Calculated properties

PBEsol gives ordered RbSe0.75S0.25 [P3m1, #156] (remark: without LO-TO splitting) a top optical phonon of 359 cm-1.
r2SCAN gives Pb2CdS3 [Immm] (+1.5% biaxial strain in the (001) plane) a lattice constant a of 4.116 Å, a lattice constant b of 5.985 Å, a lattice constant c of 12.17 Å, a density of 6.902 g/cm³, a mean distance to the nearest neighbour of 2.811 Å and a shortest distance from Cd to its first shell of neighbours of 2.737 Å.
r2SCAN gives Zn5Cd2STe6 [R3m, #160] a mean electron mass of 0.16 m_e.
HSE06 gives InCu2Rh [I-4m2, #119] an energy of formation of -0.2 eV/atom.
PBEsol predicts that AlLuK2O4 [P2/m, #10] (remark: without LO-TO splitting) has a top optical phonon of 573 cm-1.
PBEsol predicts that ordered Mg0.5Hg0.5O [P6_3/mmc, #194] (remark: doubtful) has a mean electron mass of 0.46 m_e.
PBEsol predicts that Fr2PdPtO4 [Amm2] has an energy of formation of -0.9 eV/atom.
MS-PBEl predicts that Ag2Ga2Te3S [C2] has a mean electron mass of 0.08 m_e.